crystal, space group, functional, remark, net magnetic moment μ [μB per atom], measured
P4Te3Se3, Cm, r2SCAN+rVV10, -, 0.0, -
Sc5Se8, C2/m, GGA-PBEsol, -, 0.0, -
Sc10In3Te3, P-62m, r2SCAN+rVV10, -, 0.0, -
Sr2YAg5S6, C2/m, r2SCAN meta-GGA, -, 0.0, -
HoTiGe, P4/nmm, DFT-LDA, 4f moments left out, 0.0, -
HfO2, P42/nmc, r2SCAN meta-GGA, -, 0.0, -
LiMg6GaO8, P4/mmm, r2SCAN meta-GGA, -, 0.0, -
Rb4SBr2, I41/amd, r2SCAN+rVV10, -, 0.0, -
YCu2Al5, Immm, r2SCAN meta-GGA, -, 0.0, -
MgZn3Te4, I-42m, HSE06+D3, -, 0.0, -
Ni11Ge2Se4, P-4m2, r2SCAN+rVV10, the magnetic order is undecided, 0.0, -
La3RuSn2, Pnma, r2SCAN meta-GGA, -, 0.0, -
Mg16Sn8Ge8P31N, P1, r2SCANh, -, 0.0, -
KScO2, R-3m, HSE06 hybrid DFT, -, 0.0, -
SrNi10P6, Pnma, r2SCAN meta-GGA, -, 0.0, -
Mg8Hg3SnS12, P1, r2SCANh, -, 0.0, -
Zr2Cu2Al, Cmmm, r2SCAN meta-GGA, -, 0.0, -
wolframite-type scandium tantalate, -, HSE06 hybrid DFT, -, 0.0, -
Ba12La8Ti7SnNb8O60, P3m1, r2SCAN meta-GGA, -, 0.0, -
BaPd2Ga3, P6/mmm, r2SCAN meta-GGA, -, 0.0, -
Pd7Te, Fm-3m, r2SCAN meta-GGA, -, 0.0, -
Y3Cu2Ga9, Immm, r2SCAN meta-GGA, -, 0.0, -
PdTl2, I4/mcm, r2SCAN meta-GGA, -, 0.0, -
Sc5C2Br9, P-1, r2SCAN meta-GGA, -, 0.0, -
NiAs-type titanium monosulfide, -, GGA-PBEsol, -, 0.0, -
MgNi, Pm-3m, r2SCAN meta-GGA, -, 0.1, -
Sr4Zn3Al, Pmm2, r2SCAN meta-GGA, -, 0.1, -
"hausmannite (manganese(II,III) oxide)", -, r2SCAN+U, -, 0.0, saturation moment per atom = 0.267 μB (in a field of 10 kOe)